Computed values

* Al3InAs4 in #215, Au-for-Al substitution (Au_{Al}), ordered alloy: r²SCAN with HSE06 band edges (remark: a lower state may be missing; a further charge may be stable) highest stable charge 1 e
* AlGa3P4 in #215, Hf-for-Al substitution (Hf_{Al}), ordered alloy: r²SCAN with HSE06 band edges (remark: this method missed its lab check) highest stable charge 1 e, lowest stable charge -1 e